Calculated properties

bixbyite diindium trioxide (Ia-3), defect pair of interstitial F and interstitial H (F_i–H_i), charge +1, spin 1/2, about C1 symmetry, nucleus: In with 5 O at 2.10 to 2.21 Å and 1 F at 2.14 Å, 4.38 Å from the atom with the most spin
functional: r2SCAN on HSE06 geometries
remark: the defect's images may have set the spin's place; the isotropic part lacks core polarization
isotropic ¹¹⁵In hyperfine coupling a: -148 MHz
axial ¹¹⁵In hyperfine coupling b (A∥ = a + 2b): 4.33 MHz

indium gallium zinc oxide (P2/m), Zn vacancy (VZn), Ga and Zn ordered in rows, charge +1, spin 1/2, about C1 symmetry, nucleus: In with 6 O at 2.09 to 2.37 Å, 2.37 Å from the atom with the most spin
functional: DD-PBE0 on HSE06 geometries
remark: the state is in doubt; the isotropic part lacks core polarization
isotropic ¹¹⁵In hyperfine coupling a: -54.2 MHz
axial ¹¹⁵In hyperfine coupling b (A∥ = a + 2b): 7.07 MHz

zinc-blende indium monophosphide (F-43m), In vacancy (VIn), charge -2, spin 1/2, about C3v symmetry, nucleus: In with 4 P at 2.55 to 2.58 Å, 2.56 Å from the atom with the most spin, mean of 3 alike
functional: HSE06 hybrid DFT
remark: the isotropic part lacks core polarization
isotropic ¹¹⁵In hyperfine coupling a: -94.0 MHz
axial ¹¹⁵In hyperfine coupling b (A∥ = a + 2b): -2.53 MHz